Computed values

Compound; Symmetry; Case; Method; Surface energy [J m⁻²]
(11-20)-oriented rhombohedral Cd4Se2Te3Zn surface; R3m, rhombohedral; 6.6 Å thick film; PET-OMat-S+D3(BJ) (machine-learned potential); 0.41